{"formula": "amorphous HfF₄ (a-HfF₄)", "case": "reaction Hf* + 4 F* + 3 SiI4(g) → Hf vacancy + HfFI3(g) + 3 SiFI3(g) at a top Hf atom (originally bonded to 6 F), 1.39 nm² cell", "xc": "HSE06-D3(BJ)//r²SCAN+rVV10", "remark": "r2SCAN+rVV10 missed its lab check on which materials etch; one site of one small amorphous model", "ΔE_overall per atom removed [eV]": 2.25}
{"formula": "surface step SiCl₂CH₃(ads) → SiClCH₃(ads) + Cl(ads) on CsCl-structured RuSi(110) with mixed Ru/Si termination", "xc": "harmonic transition-state theory on rev-vdW-DF2", "remark": "this method missed its lab check on barriers", "log10 k_fwd (s⁻¹) at 200 °C": 5.5, "log10 k_fwd (s⁻¹) at 300 °C": 6.8, "log10 k_fwd (s⁻¹) at 400 °C": 7.7, "common logarithm of the rate constant of the back reaction in s⁻¹ per site, at 300 °C and unit coverages": 10.1}
{"formula": "ion-pair production in the gas phase (e + GeH₃(CF₃) → GeH₃⁺ + CF₃⁻ + e)", "xc": "r²SCAN-D4//ωB97X-D3(BJ)", "remark": "not checked against measurements", "minimum energy thermochemically required for the reaction at 0 K [eV]": 9.67}
{"formula": "gas-phase dissociative electron attachment e⁻ + Ta(NEt2) → Ta⁻ + NEt2", "xc": "PBE0-D3(BJ)//ωB97X-D3(BJ)", "remark": "not checked against measurements; an atom's spin-orbit lowering may be too small", "minimum energy thermochemically required for the reaction at 0 K [eV]": 3.38}